Simulation summary

a-InGaZnO₄, Zn atom (bonded to 4 O; 3.87 Å from the defect) at an O vacancy holding two H (charge 0; as two H on metals; the missing O was bonded to 3 In and 1 Zn; nearest metals In at 1.8 Å, Zn at 2.0 Å, In at 2.2 Å, In at 2.6 Å and Ga at 3.5 Å) | r2SCAN (remark: such values missed their lab check; a learned potential made the glass; includes a lasting rearrangement of the glass) | C_Q (e²qQ/h) of ⁶⁷Zn: 26.8 MHz | asymmetry ηQ of the quadrupole coupling tensor: 0.36